WC gives a neutral vacant phosphorus site in Sc$_7$P$_3$ (P6$_3$mc) (Sc-rich environment, 40 atoms per supercell) (remark: doubtful: it includes the strain energy of another functional's geometry) a defect formation enthalpy ΔH$_f$ of 0.8 eV.